First-principles data

Ti5Pb5O14 [P1] by r2SCAN+U => mean atomic volume 14.0 Å3/atom
NpCaNa2O4 [P2/m] by r²SCAN => mean atomic volume 14.1 Å3/atom
CoCe7Br12 [P1] by r2SCAN+rVV10 => mean atomic volume 33.4 Å3/atom
ScBa2O3Cl [P4/nmm] by r²SCAN => mean atomic volume 18.8 Å3/atom